compound & space group & system & functional & result \\
\hline
FeVO2(OH)2 & P21/m & - & r²SCAN+U & ΔEf -1.75 eV/atom \\
Hf2GeO6 & P-1 & - & DFT (r2SCAN) & magnetic moment per atom 0.00 μB per atom \\
Ga₂Te & P-1 & - & r²SCAN+rVV10 & mass density 5.64 g/cc; formation energy with respect to competing phases 48 meV per atom; atomisation energy per atom 3.08 eV/atom; density of states at the Fermi energy 0.14 per eV per atom \\
InCoCuO₄ & P-1 & - & r²SCAN+U & largest site-resolved magnetic moment 0.64 Bohr magnetons; saturation magnetic polarisation Js 0.00 T; magnetic energy difference ΔE = E_other − EFM (lowest-energy other order) -22 meV per magnetic atom \\
kieserite-type FeSO₄·H₂O & - & start: r²SCAN & DFT (r²SCAN) & band gap of the r2SCAN starting point for G0W0 1.40 eV \\
RuWHf & Cmmm & - & DFT (r2SCAN) & volume per atom 16.5 A^3/atom \\
TaBO4 & I41/amd & - & hybrid DFT (HSE06) & theoretical bandgap 5.26 eV \\
GeRuSiO₆ & P2₁ & - & DFT (r2SCAN) & ΔEf -1.93 eV/atom \\
Mo₂BiO₇ & P2₁/m & - & r²SCAN+rVV10 & magnetic moment per atom 0.00 μB per atom \\
Zn₂IrSb & P4₂nm & - & r²SCAN+rVV10 & mass density 9.58 g/cc; atomisation energy per atom 3.53 eV/atom; density of states at the Fermi energy 0.024 per eV per atom \\
PdFe₆ & R-3 & - & DFT (r2SCAN) & ΔEf -0.02 eV/atom \\
Bi3GaSe6 & P21/m & - & r²SCAN+rVV10 & mass density 6.88 g/cc; formation energy with respect to competing phases 20 meV per atom; atomisation energy per atom 3.17 eV/atom \\